RPBE//rev-vdW-DF2 predicts that the reaction Ir(EtCp)(cod)* → Ir(cod)* + (EtCp)* on Ir(211) precovered with 7.7 CO per nm² (1.82 nm² cell, cod: 1,5-cyclooctadiene) (remark: any barrier to entering the layer is left out; DFT didn't follow the whole path) has an energy of the transition state relative to the gas-phase reactant of 2.19 eV.
r²SCAN+rVV10 on rev-vdW-DF2 geometries gives an ordered monolayer of the phosphonic acid C11H25O4P (R-PO(OH)2 → RPO3H* + H*, R = 11-hydroxyundecyl, H* on a surface anion) on bare GaN(10-10) (4.06 molecules per nm², 2 per cell) (remark: this kind of calculation missed its lab check; such changes were mostly too negative; protons moved, so the layer isn't quite the equation's product) a change in work function on coating (the step in the vacuum level, with no band bending) of 1.52 eV.
LAK on r²SCAN geometries gives an O atom (bonded to 2 In and 1 Zn; 3.17 Å from the defect) at an O vacancy (charge +2; the missing O was bonded to 1 In, 1 Ga and 1 Zn; nearest metals Ga at 2.4 Å, Zn at 2.6 Å, In at 2.6 Å, Ga at 2.8 Å and Ga at 2.9 Å) in amorphous InGaZnO_x (In/Ga/Zn molar ratio 1/4/1) (remark: such values missed their lab check; a learned potential made the glass) a quadrupole coupling C_Q of ¹⁷O of 4.34 MHz.
r²SCAN ΔSCF on r²SCAN+rVV10 geometries predicts that a surface Zn atom (bonded to 3 O, and to C of the adsorbate; 1.1 Å below the adsorbate-free surface's top heavy atom) beside intact adsorbed CO on hydroxylated wurtzite ZnO(0001), with 5.6 bridging OH per nm² (coverage 0.92 per nm²) (remark: the slab has an unscreened polarization field; the slab's own field lowers the top's lines by roughly 0.2 eV against the substrate's; its calibration, in a metal, may not carry over; a bond of the surface opens) has a core-level Zn 2p3/2 binding energy (from the vacuum level of the adsorbate-free surface, calibrated to one measured line) of 1024.18 eV.
r²SCAN+rVV10 gives Ca,W-codoped polar orthorhombic HfO₂ (Pca2₁) with 3.12% Ca and 3.12% W on the cation sites (at zero stress, one Hf₃₀CaWO₆₄ SQS realization, spatially uniform switching, roles of polar and spacer layers exchanged) (remark: not checked against measurements; another path to the same state is lower) a switching barrier of 75.2 meV per formula unit.
DD-PBE0 on HSE06 geometries predicts that an interstitial fluorine atom paired with oxygen-site nitrogen in baddeleyite (ZrO₂) (charge -1, spin 1/2, on the O site with 3 Zr at a mean 2.09 Å, about C1 symmetry, nucleus: O with 3 Zr at 2.05 to 2.11 Å, 2.45 Å from the atom with the most spin) (remark: this charge is never the stable one) has an isotropic ¹⁷O hyperfine coupling a of -29.8 MHz, an axial ¹⁷O hyperfine coupling b (A∥ = a + 2b) of -12.0 MHz and a net spin on the atom (in its Voronoi cell) of 0.070 electrons.
LAK on r²SCAN geometries gives an In atom (bonded to 5 O; 2.89 Å from the defect) (the higher in coupling of 2 such) at interstitial H (charge -1; as H on metal; nearest metals In at 1.8 Å, Ga at 2.3 Å, In at 2.9 Å, In at 2.9 Å and In at 3.7 Å) in amorphous InGaZnO_x (In/Ga/Zn molar ratio 10/1/1) (remark: such values missed their lab check, which had only other elements; a learned potential made the glass; usually not the lowest form at this charge; the sign means little, as η is near 1) a quadrupole coupling C_Q of ¹¹⁵In of -208 MHz.
r²SCAN+rVV10//rev-vdW-DF2 predicts that the reaction Ni(iPr-dad)2* → Ni(iPr-dad)* + iPr-dad* on Ni/Si-terminated NiSi(111) precovered with 3.9 CH3 per nm² (1.54 nm² cell, iPr-dad: 1,4-diisopropyl-1,4-diazabutadiene) (remark: the same calculation in rev-vdW-DF2 missed its lab check on clean surfaces' barriers; the clean surface's value is doubtful; DFT didn't follow the whole path; it binds differently on the clean surface) has an energy of the transition state less that on the clean surface, both relative to the gas of 2.35 eV.
HISS predicts that interstitial O near the Al₂SiO₅/GaN(0001) interface (1.3 Å into the GaN from interface 2, the N face, (000-1), of GaN against Al2SiO5, bonded to 4 Ga at charge +2, bonded to 3 Ga at charge -2) (remark: one site in one model; a metastable level in HSE06; includes a wider rearrangement of the stack; the same calculation in HSE06 missed its lab check) has a transition level above valence band of GaN (0/-1) of 3.15 eV and a transition level above valence band of GaN (-1/-2) of 2.88 eV.
DD-PBE0 on HSE06 geometries gives aluminum-site titanium paired with aluminum-site lithium in w-AlN (q = +1, S = 1, approximate C1 symmetry) (remark: the ground state is unsure) a net spin on all the Al atoms of 0.00 electrons, a net spin on all the Li atoms of 0.07 electrons, a net spin on all the N atoms of 1.93 electrons and a net spin on all the Ti atoms of 0.00 electrons.
r²SCAN ΔSCF on r²SCAN+rVV10 geometries gives an Al atom (bonded to 3 N, and to 3 O of the surface) of intact adsorbed Al(NMe2)3 on bare (0001) surface of α-Al₂O₃ (adsorbed at a surface density of 0.73 × 10¹⁴ per cm²) (remark: its lab check passed, but had no case like this; partly dissociated, with a bond stretched by over 18%; its calibration, in a metal, may not carry over) a core-level Al 2p3/2 binding energy (from the vacuum level of the adsorbate-free surface, calibrated to one measured line) of 79.80 eV.
optB86b-vdW on r²SCAN geometries gives niobium diffusion via vacancies in Ti-Al compound TiAl₃ (I4/mmm) (from Nb_Al plus V_Al, ground-state pair has Nb moved to the Ti sublattice, rich-limit chemical potentials from the elements or vanishing vacancy formation energy, competing compounds neglected) (remark: the same calculation in r2SCAN missed its lab check; diffusion in real samples may be far faster) an activation energy of diffusion with equilibrium vacancies (Ti-rich) of 2.86 eV and an activation energy of diffusion with equilibrium vacancies (Al-rich) of 3.40 eV.